Computed values

PET-OMAD-S (machine-learned potential) gives TiZrSn$_{2}$O$_{6}$ in P4/mmm (at 8 GPa) a volume of 12 Å³ per atom.